| Crystal | Space group | System | Functional | Remark | Result |
|---|---|---|---|---|---|
| Al1 Ti1 | P4/mmm | Ar interstitial defect (Ar_i), most stable site, Ar next to 1 Al and 4 Ti, host Al displaced off the lattice sites | r2SCAN | run without spin, though r2SCAN would give the crystal moments; rough, from a coarse k-mesh | relaxation volume ΔV_rel 24.8 Å³ |
| Al7 N8 Sc1 | Cm | Au interstitial defect (Au_i), an ordered alloy | DD-RSH-CAM | a lower state may be missing; spin-orbit coupling matters here, and is left out; less sure for a partly filled d or f shell; a charge may not be stable; the carriers may be the host's own; this method missed its lab check | ε(+4/+3) − E_v 0.09 eV; E_c − ε(+4/+3) 5.91 eV |
| HfZrO4 | Pc | Ga on Hf's site next to La on Hf's site, polar orthorhombic phase, Hf and Zr in alternate (001) planes, charge -2, atom: Ga with 5 O at 1.91 to 2.29 Å, part of the defect | r2SCAN | - | Ga Bader charge q (ground state) 1.96 e |
| wurtzite GaN | P63mc | H–Al defect pair (H_i–Al_Ga), net spin 1 μB at charge 0 and 0 μB at charge -1 | HISS | one charge is never the lowest (negative U); the pair isn't bound at some charges; this method missed its lab check | ε(0/-1) − E_v 2.26 eV; E_c − ε(0/-1) 1.80 eV |